Simulation summary

## monoclinic ZrO2 in P2_1/c, no. 14, hydrogen interstitial, charge state +1
r2SCAN meta-GGA results
distance from H to O (the nearest O): 0.98 Å
stretching force constant between H and O (the nearest O): 41.5 eV/Å²
distance from H to O (the 2nd nearest O): 1.93 Å
stretching force constant between H and O (the 2nd nearest O): -0.9 eV/Å²
distance from H to O (the 3rd nearest O): 2.29 Å
stretching force constant between H and O (the 3rd nearest O): -0.5 eV/Å²

## ZnO, hydrogen interstitial, charge state +1
r2SCAN meta-GGA results
distance from H to O (the nearest O): 0.97 Å
distance from H to Zn (the nearest Zn): 2.07 Å
distance from H to Zn (the 2nd to 4th nearest Zn): 2.47 Å